[r2SCAN] AuF6Mn (space group R-3) (remark: doubtful: it includes the strain energy of another functional's geometry): energy of formation = -1.92 eV/atom
[TPSS] Al3Fe2Ga (space group C2): energy of formation = -0.29 eV/atom
[MACE-MPA-0 (machine-learned potential)] Hf5O3Zr (space group R3): energy of formation = -1.79 eV/atom
[r2SCAN] Cu4LiMn7 (space group Pmm2) (remark: doubtful: it includes the strain energy of another functional's geometry): energy of formation = 0.36 eV/atom
[r2SCAN] K3NbO2SSe (space group Cmc21): energy of formation = -1.94 eV/atom
[r2SCAN] Pb4PtS2Se3 (space group R3m): energy of formation = -0.46 eV/atom
[r2SCAN] F6Na2W (space group Immm): energy of formation = -2.70 eV/atom
[optB88-vdW] ClRuTe (space group P1) (remark: doubtful: it includes the strain energy of another functional's geometry): energy of formation = -0.29 eV/atom